In3Ag2Mg4 in P-1 / r2SCAN / B0: 55 GPa
Tl2CoBr4 in P21/m / r²SCAN+U+rVV10 / B0: 17 GPa
Zn6SrBa5 in Cmmm / r2SCAN / B0: 24 GPa
Ru3V in P63/mmc / r2SCAN / B0: 293 GPa
CrLiRbO4 in P63 / r2SCAN / B0: 33 GPa
InMg3 in I4/mmm / r2SCAN / B0: 44 GPa
ordered MnTe0.75Se0.25 in P-6m2 / r2SCAN / B0: 57 GPa
ZrBi3Ag3S8 in R-3m / r2SCAN / B0: 59 GPa